DFT results

rev-vdW-DF2 run on SiO2(101) (α-cristobalite, 4.9 single silanols/nm²), band of the O-H stretch of hydrogen-bonded OH2 bonded to Mg (one mode per cell) at the reacting site before the step Mg-O-H* + Hf(NMe2)4 → Mg-O-Hf(NMe2)3* + HNMe2 (earlier: MgCp2 binds at O-H and loses Cp as CpH, then H2O replaces the grafted group's Cp with OH, releasing CpH), lateral cell size 1.6 nm² (remark: not checked against measurements; other bonds also changed, which the equation doesn't show) finished: absolute IR intensity A per cell (E-field perpendicular to the surface) = 210 km/mol